Simulation summary

## In at the Σ3 (112)[1-10] symmetric tilt grain boundary in bcc Mo, one solute atom per 0.73 nm²
PBEsol results
remark: only its sign in r2SCAN was checked against measurements
Rice-Wang change in cleavage work per impurity atom (negative when embrittling), impurity at its minimum-energy site on either cleaved surface: -2.08 eV